{"compound": "amorphous In-Ga-O with In:Ga = 1:5", "system": "O atom (bonded to 1 In and 2 Ga; 3.97 Å from the defect) at interstitial H (charge +1; as a hydroxyl; nearest metals Ga at 2.4 Å, Ga at 2.5 Å, In at 2.5 Å, Ga at 2.7 Å and Ga at 3.3 Å)", "method": "r²SCAN", "remark": "such values missed their lab check; a learned potential made the glass", "quadrupole coupling C_Q of ¹⁷O [MHz]": 6.02, "field-gradient asymmetry η": 0.31}
{"compound": "glassy La2Si2O7", "system": "one triplet O2 molecule, at one cell's bottleneck, in a ring of 2 La, 2 Si and 4 O atoms, centred 2 Å from the nearest atom of the undisturbed glass, closest contact O to O 2.37 Å", "method": "r2SCAN+rVV10", "remark": "not checked against measurements; a learned potential made the glass; bonds of the glass change; the search can miss sites where the gas takes an electron or reacts; a lower path may be missing", "barrier to permeation (highest point of the easiest path through the glass, relative to the free gas) [eV]": 1.76, "barrier to diffusion (highest point of the easiest path through the glass, relative to the lowest site) [eV]": 1.70, "zero-point correction to the barrier to permeation [eV]": 0.06}